r2SCAN on r2SCAN+rVV10 geometries predicts that one He atom in amorphous SiO2 of ordinary density, built by bond switching (at one cell's bottleneck, in a ring of 11 Si and 11 O atoms, centred 2.53 Å from the nearest atom of the undisturbed glass, closest contact He to O 2.57 Å) (remark: the same calculation in r2SCAN+rVV10 missed its lab check on average over such films; the glass is a bond-switching model) has a permeation activation energy EP (maximum along the most favorable pathway through the glass, measured from the free gas) of 0.07 eV and an activation energy for diffusion, from the most stable site to the top of the easiest path through the glass of 0.08 eV.
PBE0-D3(BJ) on r2SCAN+rVV10 geometries gives one CO2 molecule in amorphous SiC:H with a hydrogen content of 42 at.% (simulation cell Si40C44H60) (one supercell's bottleneck, ring window of 9 Si + 9 C atoms, centered 1.19 Å from the nearest atom of the guest-free host, minimum contact distance d(C–H) = 1.90 Å) (remark: not checked against measurements; the glass is a bond-switching model; for the intact gas, which may also react with the glass) a permeation activation energy EP (maximum along the most favorable pathway through the glass, measured from the free gas) of 2.06 eV and an activation energy for diffusion, from the most stable site to the top of the easiest path through the glass of 1.93 eV.
PBE0-D3(BJ) on r2SCAN+rVV10 geometries gives one H2 molecule in amorphous Si28B6P4O75 (BPSG, 3 B : 2 P : 14 Si) (in the ring of 7 Si, 1 B, 3 P and 11 O atoms forming one cell's bottleneck, centered 2.42 Å from the closest atom of the undeformed glass, with a closest contact of 2.25 Å between H and O) (remark: not checked against measurements; the glass is a bond-switching model) a permeation activation energy EP (maximum along the most favorable pathway through the glass, measured from the free gas) of 0.10 eV and an activation energy for diffusion, from the most stable site to the top of the easiest path through the glass of 0.26 eV.
r2SCAN+rVV10 predicts that one NH3 molecule in porous organosilicate glass (SiCOH) with a CH3:Si ratio of 2:3 (Si27C18O45H54 model) (at one supercell's bottleneck, with a closest H–H contact of 2.35 Å and its centre 1.95 Å from the nearest atom of the empty host) (remark: not checked against measurements; the glass is a bond-switching model; what the saddle joins is unconfirmed; one of the path's saddles is unconfirmed, so the barrier may be too low; a lower path may be missing) has a permeation activation energy EP (maximum along the most favorable pathway through the glass, measured from the free gas) of -0.16 eV, an activation energy for diffusion, from the most stable site to the top of the easiest path through the glass of 0.22 eV and a change in the permeation barrier due to zero-point motion of 0.04 eV.
r2SCAN+rVV10 predicts that one CO molecule in organosilica glass (SiCOH) with Si:CH3 = 3:1 (model composition Si30C10O55H30) (one supercell's bottleneck, ring window of 12 Si + 12 O atoms, centered 1.68 Å from the nearest atom of the guest-free host, minimum contact distance d(O–H) = 2.33 Å) (remark: not checked against measurements; the glass is a bond-switching model) has a permeation activation energy EP (maximum along the most favorable pathway through the glass, measured from the free gas) of 0.29 eV, an activation energy for diffusion, from the most stable site to the top of the easiest path through the glass of 0.54 eV and a change in the permeation barrier due to zero-point motion of 0.04 eV.
rev-vdW-DF2 on r2SCAN+rVV10 geometries predicts that one He atom in glassy phosphosilicate network of composition Si32P4O74 with 0.125 P atoms per Si (at one cell's limiting aperture, a ring window of 9 Si, 1 P and 10 O atoms, centered 2.14 Å from the closest atom of the undeformed glass, nearest contact He–O 2.33 Å) (remark: not checked against measurements; the glass is a bond-switching model) has a permeation activation energy EP (maximum along the most favorable pathway through the glass, measured from the free gas) of 0.26 eV and an activation energy for diffusion, from the most stable site to the top of the easiest path through the glass of 0.30 eV.
PBE0-D3(BJ) on r2SCAN+rVV10 geometries predicts that one Ne atom in hydrogenated amorphous carbon with 36 atomic percent hydrogen (simulated as C96H54) (one simulation cell's bottleneck, ring of 26 C atoms, centered 1.43 Å from the closest atom of the pristine glass, closest contact Ne···H = 1.92 Å) (remark: not checked against measurements; the glass is a bond-switching model) has a permeation activation energy EP (maximum along the most favorable pathway through the glass, measured from the free gas) of 1.06 eV and an activation energy for diffusion, from the most stable site to the top of the easiest path through the glass of 1.15 eV.
PBE0-D3(BJ) on r2SCAN+rVV10 geometries gives one Xe atom in amorphous SiOCN with 11 at.% H (Si40O40N18C10H14 model) (bottleneck ring of one model cell (8 Si, 1 C, 2 N, 5 O), center-to-nearest-atom distance 2.14 Å in the undisturbed glass, minimum contact distance 2.49 Å (Xe···H)) (remark: not checked against measurements; the glass is a bond-switching model) a permeation activation energy EP (maximum along the most favorable pathway through the glass, measured from the free gas) of 1.37 eV and an activation energy for diffusion, from the most stable site to the top of the easiest path through the glass of 1.63 eV.
r2SCAN on r2SCAN+rVV10 geometries gives one H2O molecule in amorphous SiO2 with one OH group to six Si (modelled as Si36O75H6) (at one cell's bottleneck, in a ring of 12 Si and 12 O atoms, centred 2.13 Å from the nearest atom of the undisturbed glass, closest contact H to O 1.93 Å) (remark: not checked against measurements; the glass is a bond-switching model; a lower path may be missing) a permeation activation energy EP (maximum along the most favorable pathway through the glass, measured from the free gas) of 0.29 eV and an activation energy for diffusion, from the most stable site to the top of the easiest path through the glass of 0.86 eV.
r2SCAN on r2SCAN+rVV10 geometries predicts that one HCl molecule in amorphous silicon oxycarbide with 9% C and no H (modelled as Si42C10O64) (at one cell's bottleneck, in a ring of 12 Si, 1 C and 11 O atoms, centred 2.72 Å from the nearest atom of the undisturbed glass, closest contact H to O 1.94 Å) (remark: not checked against measurements; the glass is a bond-switching model; for the intact gas, which may also react with the glass; the top is approximate, as no saddle converged) has a permeation activation energy EP (maximum along the most favorable pathway through the glass, measured from the free gas) of 0.05 eV and an activation energy for diffusion, from the most stable site to the top of the easiest path through the glass of 0.24 eV.
PBE0-D3(BJ) on r2SCAN+rVV10 geometries gives one N2 molecule in amorphous Si36F8O68 representing fluorosilicate glass (SiOF) with 7 at.% F (diffusion bottleneck of a single cell, in an Si7O7 ring, centered 2.2 Å from the closest atom of the guest-free glass, closest contact d(N–O) = 2.55 Å) (remark: not checked against measurements; the glass is a bond-switching model) a permeation activation energy EP (maximum along the most favorable pathway through the glass, measured from the free gas) of 0.79 eV and an activation energy for diffusion, from the most stable site to the top of the easiest path through the glass of 1.07 eV.